rev-vdW-DF2//r2SCAN+rVV10 gives the reaction PH3(g) + H* → PH2* + H2(g) (exchange with a surface group; the two bonds swap partners) at a surface Si atom on H-covered Si(110) (1.25 nm² cell) (remark: not checked against measurements) a reactant adsorption energy (negative if bound) of -0.15 eV, an E_rxn (separated products vs. separated reactants) of -0.19 eV, an E_rxn with the gaseous product still adsorbed, relative to the separated reactants of -0.23 eV and a desorption energy of the gaseous product of 0.04 eV.
ωB97M-V//r2SCAN+rVV10 gives the reaction O-H* + TaCl5 → O-TaCl4* + HCl (first ligand exchange) on SiO2(101) surface (α-cristobalite) bearing 4.9 OH/nm² as single silanols (1.63 nm² supercell) (remark: not checked against measurements) a reactant adsorption energy (negative if bound) of -1.20 eV, an E_rxn (separated products vs. separated reactants) of -0.63 eV, an energy of the separated products relative to the separated reactants, at the best site found of -0.75 eV, an E_rxn with the gaseous product still adsorbed, relative to the separated reactants of -1.06 eV and a desorption energy of the gaseous product of 0.42 eV.